Computed values

- thermal ALD of TaN on N-terminated ε-TaN(10-11) from TaF5, then NH3, doses: 10 Pa for 2 s then 100 Pa for 10 s, with 5 s purges: a mean-field microkinetic model on rev-vdW-DF2 (worse than guessing on published processes) (remark: this model missed its lab check; the model lacks some of a nitride's states, so a lack of growth may be false; whether it grows is reversed if a metal atom can join or leave the film with one halogen; no growth of TaN; that may be false, as this functional puts deposition too far uphill) net N growth per cycle (100 °C) 0.00 atoms/nm², net Ta growth per cycle (100 °C) 0.00 atoms/nm², net N growth per cycle (200 °C) 0.00 atoms/nm², net Ta growth per cycle (200 °C) 0.00 atoms/nm², net N growth per cycle (300 °C) 0.00 atoms/nm², net Ta growth per cycle (300 °C) 0.00 atoms/nm²